DFT results

r2SCAN+rVV10 predicts that FePb2C6P6 in P-3 has a mean electron mass of 0.42 m_e.